an O vacancy with 2 N in place of 2 O beside it near the interface of amorphous HfO2 on amorphous In2O3, 0.0 Å into the amorphous HfO2 from interface 1 by r²SCAN (remark: one site in one model; the defect moves or rebonds away from this site; includes a wider rearrangement of the stack; an unsure charge correction; the same calculation in HSE06 missed its lab check) => ε(+4/+3) − E_VBM, a-In2O3 0.77 eV